[optB88-vdW//r2SCAN+rVV10] SiOCH, modeled as methylated amorphous SiO2 with 2.8 Si-CH3 and 1.4 OH per nm², MoO2Cl2 adsorbed on a full inhibitor layer of acetic acid (bound by AcOH + OH* → C2H3O2* + H2O; 0.7 per nm²), 1.45 nm² cell (remark: not checked against measurements; one patch of a glass that a learned potential made; the slab may have a lower form): adsorption energy of the intact molecule, negative when bound = -0.62 eV